Simulation summary

We ran r2SCAN meta-GGA on tetragonal barium tantalum oxide Ba2TaO4 (I4/mmm) and found that its ΔR between polarizations at 633 nm is 13 points, its imaginary part of the interband dielectric function averaged over 800–2500 nm is 3.0, its ⟨σ_abs⟩/V over the 700–1350 nm band for a small sphere in H₂O is 38.46 μm² per μm³ and its ⟨σ_abs⟩/V over the 400–700 nm band for a small sphere in H₂O is 5.0 μm² per μm³.

We ran Boltzmann equation in r2SCAN on orthorhombic Ta3O7F (Cmm2) (temperature: 300) and found that its Tr(κ_L)/3 (r2SCAN, T = 300 K) is 8.08 W/(m·K), its lowest directional κ_L at 300 K (r2SCAN, phonon BTE) is 5.73 W/(m·K), its ratio of maximum to minimum directional lattice thermal conductivity at 300 K from the Boltzmann transport equation with the r2SCAN functional is 2.22, its r2SCAN Boltzmann-equation mean phonon linewidth relative to frequency at 300 K is 3.76 % and its fraction of the phonon thermal conductivity carried by interband tunneling at 300 K (r2SCAN BTE) is 8.92 %.

When MgV3O8 (P21/c) is calculated with r2SCAN+U, the G is 46 GPa and the Young modulus is 120 GPa.

When orthorhombic ZnGa2GeN4 (Pmn2_1) is calculated with HSE06+D3, the total magnetic moment per atom is 0.0 μB per atom.